## Ti4Mo3 (No. 8), under biaxial strain of +1% in the (010) plane
r²SCAN results
maximum distance from Mo to its first-shell neighbors: 3.399 Å
strain along the (010) plane normal: -0.729 %

## BaSe2Mo2O11 (No. 36), under biaxial strain of +1.5% in the (010) plane
PBEsol results
maximum distance from Mo to its first-shell neighbors: 2.211 Å
strain along the (010) plane normal: -1.875 %

## WMo2Te6 (No. 12), under biaxial strain of -1.2% in the (001) plane
r2SCAN+rVV10 results
maximum distance from Mo to its first-shell neighbors: 3.137 Å
strain along the (001) plane normal: 0.679 %

## molybdenum(IV) selenide (No. 12), under biaxial strain of +0.75% in the (100) plane
r2SCAN+rVV10 results
maximum distance from Mo to its first-shell neighbors: 2.817 Å
strain along the (100) plane normal: -1.076 %